Calculated properties

According to a collision-limit estimate on ωB97M(2)//PBE0-D3(BJ), the gas-phase reaction AsMe2(iBu) → AsMe2 + iBu (remark: not checked against measurements) has an upper-limit estimate of log10(k∞ / s⁻¹) at T = 200 °C of -10.1, an upper-limit estimate of log10(k∞ / s⁻¹) at T = 300 °C of -4.9 and an upper-limit estimate of log10(k∞ / s⁻¹) at T = 400 °C of -1.2.

At the a collision-limit estimate on r2SCAN-D4//PBE0-D3(BJ) level, the gas-phase reaction Ga(iPr-amd) → Ga + iPr-amd (iPr-amd: N,N'-diisopropylacetamidinato) (remark: not checked against measurements) shows an upper-limit estimate of log10(k∞ / s⁻¹) at T = 200 °C of -21.7, an upper-limit estimate of log10(k∞ / s⁻¹) at T = 300 °C of -15.0 and an upper-limit estimate of log10(k∞ / s⁻¹) at T = 400 °C of -10.2.

According to a collision-limit estimate on r2SCAN-D4//PBE0-D3(BJ), the gas-phase reaction Si(NMe2)3 → Si(NMe2)2 + NMe2 (remark: not checked against measurements) has an upper-limit estimate of log10(k∞ / s⁻¹) at T = 200 °C of -3.1, an upper-limit estimate of log10(k∞ / s⁻¹) at T = 300 °C of 0.7 and an upper-limit estimate of log10(k∞ / s⁻¹) at T = 400 °C of 3.4.

According to a collision-limit estimate on r2SCAN-D4//PBE0-D3(BJ), the gas-phase reaction TiEt(NMe2)3 → TiEt(NMe2)2 + NMe2 (remark: not checked against measurements) has an upper-limit estimate of log10(k∞ / s⁻¹) at T = 200 °C of -16.4, an upper-limit estimate of log10(k∞ / s⁻¹) at T = 300 °C of -10.0 and an upper-limit estimate of log10(k∞ / s⁻¹) at T = 400 °C of -5.6.

At the a collision-limit estimate on ωB97M(2)//PBE0-D3(BJ) level, the gas-phase reaction IrCp(C2Me2)(CO) → IrCp(CO) + butyne (C2Me2: 2-butyne, butyne: 2-butyne) (remark: not checked against measurements; a ground state's spin is unsure) shows an upper-limit estimate of log10(k∞ / s⁻¹) at T = 200 °C of -8.4, an upper-limit estimate of log10(k∞ / s⁻¹) at T = 300 °C of -3.5 and an upper-limit estimate of log10(k∞ / s⁻¹) at T = 400 °C of -0.1.

According to a collision-limit estimate on r2SCAN-D4//PBE0-D3(BJ), the gas-phase reaction BCl3(OMe2) → BCl3 + Me2O (remark: not checked against measurements; at the collision or kT/h limit) has an upper-limit estimate of log10(k∞ / s⁻¹) at T = 200 °C of 13.0.

According to a collision-limit estimate on CCSD(T)//PBE0-D3(BJ), the gas-phase reaction NCl → N + Cl (remark: not checked against measurements) has an upper-limit estimate of log10(k∞ / s⁻¹) at T = 200 °C of -12.7, an upper-limit estimate of log10(k∞ / s⁻¹) at T = 300 °C of -7.9 and an upper-limit estimate of log10(k∞ / s⁻¹) at T = 400 °C of -4.4.

At the a collision-limit estimate on r2SCAN-D4//PBE0-D3(BJ) level, the gas-phase reaction Ru(C6H6)(C4H6) → Ru(C6H6) + butadiene (C4H6: butadiene) (remark: not checked against measurements) shows an upper-limit estimate of log10(k∞ / s⁻¹) at T = 200 °C of -19.1, an upper-limit estimate of log10(k∞ / s⁻¹) at T = 300 °C of -12.3 and an upper-limit estimate of log10(k∞ / s⁻¹) at T = 400 °C of -7.5.

According to a collision-limit estimate on r2SCAN-D4//PBE0-D3(BJ), the gas-phase reaction Mg(nacnac)2 → Mg(nacnac) + nacnac (nacnac: N,N'-dimethyl-2,4-pentanediiminato) (remark: not checked against measurements) has an upper-limit estimate of log10(k∞ / s⁻¹) at T = 200 °C of -27.8, an upper-limit estimate of log10(k∞ / s⁻¹) at T = 300 °C of -19.2 and an upper-limit estimate of log10(k∞ / s⁻¹) at T = 400 °C of -13.1.

According to a collision-limit estimate on ωB97M(2)//PBE0-D3(BJ), the gas-phase reaction InEt2(hmds) → InEt2 + hmds (hmds: bis(trimethylsilyl)amido) (remark: not checked against measurements) has an upper-limit estimate of log10(k∞ / s⁻¹) at T = 200 °C of -18.8, an upper-limit estimate of log10(k∞ / s⁻¹) at T = 300 °C of -11.8 and an upper-limit estimate of log10(k∞ / s⁻¹) at T = 400 °C of -6.8.

According to a collision-limit estimate on r2SCAN-D4//PBE0-D3(BJ), the gas-phase reaction Cu(NMe2) → Cu + NMe2 (remark: not checked against measurements) has an upper-limit estimate of log10(k∞ / s⁻¹) at T = 200 °C of -4.3, an upper-limit estimate of log10(k∞ / s⁻¹) at T = 300 °C of -0.7 and an upper-limit estimate of log10(k∞ / s⁻¹) at T = 400 °C of 1.8.

At the a collision-limit estimate on CCSD(T)//PBE0-D3(BJ) level, the gas-phase reaction AlMe(NMe2)2 → AlMe(NMe2) + NMe2 (remark: not checked against measurements) shows an upper-limit estimate of log10(k∞ / s⁻¹) at T = 200 °C of -23.0, an upper-limit estimate of log10(k∞ / s⁻¹) at T = 300 °C of -15.6 and an upper-limit estimate of log10(k∞ / s⁻¹) at T = 400 °C of -10.4.

According to a collision-limit estimate on CCSD(T)//PBE0-D3(BJ), the gas-phase reaction W(vtms)(CO)5 → W(CO)5 + SiMe3(vinyl) (vtms: vinyltrimethylsilane) (remark: not checked against measurements) has an upper-limit estimate of log10(k∞ / s⁻¹) at T = 200 °C of 3.2, an upper-limit estimate of log10(k∞ / s⁻¹) at T = 300 °C of 6.1 and an upper-limit estimate of log10(k∞ / s⁻¹) at T = 400 °C of 8.1.

According to a collision-limit estimate on PBE0-D3(BJ), the gas-phase reaction BiH2(NEt2) → BiH2 + NEt2 (remark: not checked against measurements) has an upper-limit estimate of log10(k∞ / s⁻¹) at T = 200 °C of 2.2, an upper-limit estimate of log10(k∞ / s⁻¹) at T = 300 °C of 5.0 and an upper-limit estimate of log10(k∞ / s⁻¹) at T = 400 °C of 7.0.

At the a collision-limit estimate on ωB97M(2)//PBE0-D3(BJ) level, the gas-phase reaction TaCl4(NEt2) → TaCl4 + NEt2 (remark: not checked against measurements) shows an upper-limit estimate of log10(k∞ / s⁻¹) at T = 200 °C of -15.7, an upper-limit estimate of log10(k∞ / s⁻¹) at T = 300 °C of -9.5 and an upper-limit estimate of log10(k∞ / s⁻¹) at T = 400 °C of -5.1.

According to a collision-limit estimate on PBE0-D3(BJ), the gas-phase reaction Si(OMe)3(acac) → Si(OMe)2(acac) + OMe (acac: acetylacetonato) (remark: not checked against measurements) has an upper-limit estimate of log10(k∞ / s⁻¹) at T = 200 °C of -10.1, an upper-limit estimate of log10(k∞ / s⁻¹) at T = 300 °C of -4.9 and an upper-limit estimate of log10(k∞ / s⁻¹) at T = 400 °C of -1.3.

According to a collision-limit estimate on r2SCAN-D4//PBE0-D3(BJ), the gas-phase reaction GaMe2(OSiMe3) → GaMe2 + OSiMe3 (remark: not checked against measurements) has an upper-limit estimate of log10(k∞ / s⁻¹) at T = 200 °C of -30.8, an upper-limit estimate of log10(k∞ / s⁻¹) at T = 300 °C of -22.1 and an upper-limit estimate of log10(k∞ / s⁻¹) at T = 400 °C of -16.0.

At the a collision-limit estimate on r2SCAN-D4//PBE0-D3(BJ) level, the gas-phase reaction [InBr3]2 → 2 InBr3 (remark: not checked against measurements) shows an upper-limit estimate of log10(k∞ / s⁻¹) at T = 200 °C of 6.3, an upper-limit estimate of log10(k∞ / s⁻¹) at T = 300 °C of 8.5 and an upper-limit estimate of log10(k∞ / s⁻¹) at T = 400 °C of 10.0.

At the a collision-limit estimate on CCSD(T)//PBE0-D3(BJ) level, the gas-phase reaction YCl2(NH2) → YCl2 + NH2 (remark: not checked against measurements) shows an upper-limit estimate of log10(k∞ / s⁻¹) at T = 200 °C of -28.6, an upper-limit estimate of log10(k∞ / s⁻¹) at T = 300 °C of -20.5 and an upper-limit estimate of log10(k∞ / s⁻¹) at T = 400 °C of -14.8.

At the a collision-limit estimate on ωB97M-V//PBE0-D3(BJ) level, the gas-phase reaction SbMe2(iPr) → SbMe2 + iPr (remark: not checked against measurements) shows an upper-limit estimate of log10(k∞ / s⁻¹) at T = 200 °C of -4.6, an upper-limit estimate of log10(k∞ / s⁻¹) at T = 300 °C of -0.3 and an upper-limit estimate of log10(k∞ / s⁻¹) at T = 400 °C of 2.6.

According to a collision-limit estimate on r2SCAN-D4//PBE0-D3(BJ), the gas-phase reaction Mo(iPr-amd)3 → Mo(iPr-amd)2 + iPr-amd (iPr-amd: N,N'-diisopropylacetamidinato) (remark: not checked against measurements) has an upper-limit estimate of log10(k∞ / s⁻¹) at T = 200 °C of -17.5, an upper-limit estimate of log10(k∞ / s⁻¹) at T = 300 °C of -10.5 and an upper-limit estimate of log10(k∞ / s⁻¹) at T = 400 °C of -5.6.

At the a collision-limit estimate on PBE0-D3(BJ) level, the gas-phase reaction Zr(SH)4 → Zr(SH)3 + SH (remark: not checked against measurements) shows an upper-limit estimate of log10(k∞ / s⁻¹) at T = 200 °C of -22.3, an upper-limit estimate of log10(k∞ / s⁻¹) at T = 300 °C of -15.2 and an upper-limit estimate of log10(k∞ / s⁻¹) at T = 400 °C of -10.2.

According to a collision-limit estimate on ωB97M-V//PBE0-D3(BJ), the gas-phase reaction Rh(hfac)(chd) → Rh(chd) + hfac (chd: 1,3-cyclohexadiene, hfac: hexafluoroacetylacetonato) (remark: not checked against measurements; unsure, as CCSD(T) disagrees; a structure keeps a stray imaginary mode) has an upper-limit estimate of log10(k∞ / s⁻¹) at T = 200 °C of -30.1, an upper-limit estimate of log10(k∞ / s⁻¹) at T = 300 °C of -21.0 and an upper-limit estimate of log10(k∞ / s⁻¹) at T = 400 °C of -14.6.

According to a collision-limit estimate on ωB97M-V//PBE0-D3(BJ), the gas-phase reaction Cr(vtms)(CO)5 → Cr(vtms)(CO)4 + CO (vtms: vinyltrimethylsilane) (remark: not checked against measurements) has an upper-limit estimate of log10(k∞ / s⁻¹) at T = 200 °C of 5.2, an upper-limit estimate of log10(k∞ / s⁻¹) at T = 300 °C of 7.4 and an upper-limit estimate of log10(k∞ / s⁻¹) at T = 400 °C of 8.9.

At the a collision-limit estimate on ωB97M(2)//PBE0-D3(BJ) level, the gas-phase reaction Pt(CO)3(PF3) → Pt(CO)3 + PF3 (remark: not checked against measurements) shows an upper-limit estimate of log10(k∞ / s⁻¹) at T = 200 °C of 9.2, an upper-limit estimate of log10(k∞ / s⁻¹) at T = 300 °C of 10.8 and an upper-limit estimate of log10(k∞ / s⁻¹) at T = 400 °C of 12.0.

According to a collision-limit estimate on PBE0-D3(BJ), the gas-phase reaction SbCl3(NH2Me) → SbCl3 + MeNH2 (remark: not checked against measurements) has an upper-limit estimate of log10(k∞ / s⁻¹) at T = 200 °C of 11.5 and an upper-limit estimate of log10(k∞ / s⁻¹) at T = 300 °C of 12.5.

According to a collision-limit estimate on ωB97M-V//PBE0-D3(BJ), the gas-phase reaction Rh(C5Me5)(chd) → Rh(chd) + C5Me5 (chd: 1,3-cyclohexadiene) (remark: not checked against measurements; unsure, as CCSD(T) disagrees; a structure keeps a stray imaginary mode) has an upper-limit estimate of log10(k∞ / s⁻¹) at T = 200 °C of -25.3, an upper-limit estimate of log10(k∞ / s⁻¹) at T = 300 °C of -17.1 and an upper-limit estimate of log10(k∞ / s⁻¹) at T = 400 °C of -11.4.

At the a collision-limit estimate on r2SCAN-D4//PBE0-D3(BJ) level, the gas-phase reaction In(acac) → In + acac (acac: acetylacetonato) (remark: not checked against measurements; spin-orbit coupling is treated only roughly) shows an upper-limit estimate of log10(k∞ / s⁻¹) at T = 200 °C of -24.3, an upper-limit estimate of log10(k∞ / s⁻¹) at T = 300 °C of -17.1 and an upper-limit estimate of log10(k∞ / s⁻¹) at T = 400 °C of -12.0.

According to a collision-limit estimate on CCSD(T)//PBE0-D3(BJ), the gas-phase reaction ZnCl(NH2) → Zn(NH2) + Cl (remark: not checked against measurements) has an upper-limit estimate of log10(k∞ / s⁻¹) at T = 200 °C of -33.2, an upper-limit estimate of log10(k∞ / s⁻¹) at T = 300 °C of -24.5 and an upper-limit estimate of log10(k∞ / s⁻¹) at T = 400 °C of -18.4.

According to a collision-limit estimate on CCSD(T)//PBE0-D3(BJ), the gas-phase reaction YCl2(OiPr) → YCl2 + OiPr (remark: not checked against measurements) has an upper-limit estimate of log10(k∞ / s⁻¹) at T = 200 °C of -37.5, an upper-limit estimate of log10(k∞ / s⁻¹) at T = 300 °C of -27.7 and an upper-limit estimate of log10(k∞ / s⁻¹) at T = 400 °C of -20.8.

At the a collision-limit estimate on PBE0-D3(BJ) level, the gas-phase reaction AlMe2(tBu) → AlMe2 + tBu (remark: not checked against measurements) shows an upper-limit estimate of log10(k∞ / s⁻¹) at T = 200 °C of -10.4, an upper-limit estimate of log10(k∞ / s⁻¹) at T = 300 °C of -5.3 and an upper-limit estimate of log10(k∞ / s⁻¹) at T = 400 °C of -1.7.

At the a collision-limit estimate on ωB97M(2)//PBE0-D3(BJ) level, the gas-phase reaction Si(nBu)(NMe2)3 → Si(NMe2)3 + nBu (remark: not checked against measurements) shows an upper-limit estimate of log10(k∞ / s⁻¹) at T = 200 °C of -20.4, an upper-limit estimate of log10(k∞ / s⁻¹) at T = 300 °C of -13.1 and an upper-limit estimate of log10(k∞ / s⁻¹) at T = 400 °C of -8.0.